Calculated properties

Compound & Symmetry & Case & Method & Remark & Result & experimental value \\
\hline
Rb3Nd3SeS5 & P63 & start: r²SCAN & GW (G₀W₀@r2SCAN) & 4f levels left out & calculated bandgap 4.02 eV & - \\
ordered LiSrSb0.75As0.25(230) surface & Pmn21, orthorhombic & - & r2SCAN+rVV10 & - & specific surface energy 0.79 J/m^2 & - \\
Cs2ScZr5N8 & P-3m1, trigonal & - & r2SCAN+rVV10 & - & fraction of the Wulff shape covered by the predominant {hkl} family 70 %; equilibrium crystal shape (ECS) flatness 4.48; elongation of the crystal's equilibrium form 1; sphericity of the equilibrium crystal shape 0.64; formation energy at a particle size of 5 nm -1.534 eV atom⁻¹ & - \\
Ru2In3 & I4/mmm, tetragonal & - & r2SCAN+rVV10 & - & net spin moment 0.00 μ_B/atom & - \\
LiCa4FePd10O16 & I-42m & - & DFT (r2SCAN) & - & calculated bandgap 0.00 eV & - \\
TiTaVCo3Ge2Bi(100) surface & Cm, monoclinic & without spin polarization & DFT (r2SCAN) & may be polar & specific surface energy 1.86 J/m^2 & - \\
FeNiP & P4/nmm, tetragonal & - & DFT (r2SCAN) & - & net spin moment 0.00 μ_B/atom & - \\
tin disulfide (SnS2) & P-31c, trigonal & - & r2SCAN+rVV10 & - & E_f -0.51 eV atom⁻¹ & SnS2 (P-3m1): formation enthalpy -40 kcal/mol (298 K) \\
Y4Bi2ScInS12 & C2/c, monoclinic & - & hybrid DFT (HSE06) & - & calculated bandgap 2.02 eV & - \\
KReO3 & Cmmm & (010) surface & DFT (r2SCAN) & - & work function Φ 1.04 eV & - \\
Y12Nb3MoO27N & P1, triclinic & - & hybrid DFT (HSE06) & - & calculated Eg (with SOC) 2.18 eV; mass per unit volume 5.38 g/cm3; energy above the convex hull of competing phases 73 meV/atom & - \\
TaMo7Ge16(101) surface & I4/mmm, tetragonal & - & DFT (r2SCAN) & - & specific surface energy 1.64 J/m^2 & - \\
As2Te2S & R-3m & - & the study of doping limits (r2SCAN+rVV10, against HSE06's band edges) & - & n-type doping limit below the CBM 0.42 eV; p-type doping limit relative to the valence band maximum 0.17 eV & - \\
Sr3MgCdAs2Se2 & P2/m, monoclinic & - & DFT (r2SCAN) & - & optical dielectric constant calculated with r2SCAN 6.60 & - \\
Hf5Ti2N8 & Cmmm, orthorhombic & - & DFT (r2SCAN) & - & bulk modulus 244 GPa & - \\
TlIn2F7 & Immm, orthorhombic & - & hybrid DFT (HSE06) & - & calculated bandgap 5.05 eV & - \\
CsGaS2-mC64 & C2/c, monoclinic & - & DFT (r2SCAN) & - & E_f -1.26 eV atom⁻¹ & - \\
HgInAs2 & P-4m2 & - & r2SCAN+rVV10 & - & net spin moment 0.00 μ_B/atom & - \\
Na15W4O20 & P-1, triclinic & - & r2SCAN+U & - & mass per unit volume 4.85 g/cm3; energy above the convex hull of competing phases 29 meV/atom & - \\
Ba4Mn4(P2NO6)(P2O7)3 & P1, triclinic & - & r2SCAN+U & the magnetic order is undecided & largest atom-resolved magnetic moment 4.20 Bohr magnetons; E(lowest non-FM order) − E(FM) -1.3 meV per magnetic atom & - \\
KNaSrTeI2 & Ibam, orthorhombic & - & hybrid DFT (HSE06) & - & calculated Eg (direct) 3.53 eV & - \\
HfAuGa & P63mc, hexagonal & - & DFT (r2SCAN) & - & average volume per atom 18.2 Å³ per atom & - \\
NaBiTiO4(100) surface & P2/c, monoclinic & - & r2SCAN+rVV10 & - & semilocal electron affinity χ = E_vac − EC 2.44 eV; semilocal IP 5.30 eV & - \\
magnesium dodecahydro-closo-dodecaborate (MgB12H12) & R-3, rhombohedral & - & DFT (r2SCAN) & - & net spin moment 0.00 μ_B/atom & - \\